Simulation summary

| compound | symmetry | method | theoretical energy band gap [eV] |
|---|---|---|---|
| Au$_2$MgS$_4$Sn | P$\bar{4}$2m | DFT-HSE06 | 0.63 |